formula	space group	method	real permittivity ε′ at 633 nm	ε2 at 633 nm
LaCu7Zn5	Imm2	r²SCAN	-15	14
MgPdGa6	C2/m	r²SCAN	-27	31
Ag7ZnAl4	C2/m	r²SCAN	-11	19
MnAgAuAl	F-43m	r²SCAN	-7.2	6.8
ScAg3Al2	P63/mmc	r²SCAN	-3.7	15
SrRuZnP	P4/nmm	r²SCAN	-2.9	13
SmCu2Si2	I4/mmm	r²SCAN	-0.02	20
Ba2Cu12Zn5	R-3m	r²SCAN	-15	12